Calculated properties

LiLaS2 (space group R-3m) was studied in r2SCAN+rVV10, where its ρ equals 3.81 g/cm³, its energy above the lowest-energy combination of other phases equals 66 meV atom⁻¹ and its cohesive energy E_c equals 5.09 eV/atom. LaPdAs (space group P63/mmc) was studied in r2SCAN meta-GGA, where its ρ equals 7.90 g/cm³, its cohesive energy E_c equals 5.03 eV/atom and its electronic density of states at the Fermi level N(E_F) equals 0.12 per eV per atom.